reaction Ir(MeCp)* + O* → Ir(cyclo[C(CH2)CHCHCHCH])* + OH* on Ir(100)
functional: harmonic transition-state theory on optB88-vdW//rev-vdW-DF2
remark: the same calculation in rev-vdW-DF2 missed its lab check on barriers
log10 of the forward rate constant in s⁻¹ at 200 °C, per site at unit coverages: 2.6
log10 of the forward rate constant in s⁻¹ at 300 °C, per site at unit coverages: 4.3
log10 of the forward rate constant in s⁻¹ at 400 °C, per site at unit coverages: 5.5

the reaction RhCp(CO)2* + O* → Rh(cyclo[CCHCHCHCH])(CO)2* + OH* on Rh(211) precovered with 7.9 O per nm², 1.78 nm² cell
functional: harmonic transition-state theory on r2SCAN+rVV10//rev-vdW-DF2
remark: the same calculation in rev-vdW-DF2 missed its lab check on clean surfaces' barriers; the layer rearranges into a higher form than its reference, and a lower one may exist; an adsorbate's ring lies on the surface, and has nearly left its metal; the barrier may be too high, as the path starts above the reactants' lowest state; the slab's lower magnetic state isn't used; may be too fast, as any rise to the separated fragments isn't counted
log10 of the forward rate constant in s⁻¹ at 200 °C, per site at unit coverages: -4.0
log10 of the forward rate constant in s⁻¹ at 300 °C, per site at unit coverages: -0.9
log10 of the forward rate constant in s⁻¹ at 400 °C, per site at unit coverages: 1.2

reaction HCOOH* → HCOO* + H* on Ru(10-15) precovered with 2.2 TMM per nm², 1.35 nm² cell, tmm: trimethylenemethane
functional: harmonic transition-state theory on rev-vdW-DF2
remark: this method missed its lab check on clean surfaces' barriers; the layer rearranges into a lower form than its reference; an adsorbed state may be short-lived; the layer has a lower arrangement that the search missed; the barrier may be too high, as the path starts above the reactants' lowest state; counts from the reactant's rearranged layer; the top may be too high, as its layer is in a higher form than the reactant's; the search may have missed a lower arrangement of the layer
log10(kf/s⁻¹) at 200 °C: 7.9
log10(kf/s⁻¹) at 300 °C: 8.9
log10(kf/s⁻¹) at 400 °C: 9.7

step MoF6* + Al* → MoF5* + AlF* on Mo(110) with a preadsorbed Al coverage of 14.3 nm⁻², cell cross-section 1.12 nm^2
functional: harmonic transition-state theory on optB88-vdW//rev-vdW-DF2
remark: the same calculation in rev-vdW-DF2 missed its lab check on clean surfaces' barriers; an adsorbed state may be short-lived; the path may rise further; only an estimate, as no saddle converged; may be too fast, as any rise to the separated fragments isn't counted
log10 of the forward rate constant in s⁻¹ at 200 °C, per site at unit coverages: 8.0
log10 of the forward rate constant in s⁻¹ at 300 °C, per site at unit coverages: 8.6
log10 of the forward rate constant in s⁻¹ at 400 °C, per site at unit coverages: 9.1

dissociation of adsorbed CH3CHCH2 into CH3CCH2* and H* on Al-terminated NiAl(100)
functional: harmonic transition-state theory on rev-vdW-DF2
remark: this method missed its lab check on barriers
log10(kf/s⁻¹) at 200 °C: 2.7
log10(kf/s⁻¹) at 300 °C: 4.6
log10(kf/s⁻¹) at 400 °C: 5.9
base-10 logarithm of the per-site reverse rate constant in s⁻¹ at 300 °C and unit coverages: 4.2
base-10 logarithm of the reactive sticking coefficient at 300 °C: 0.0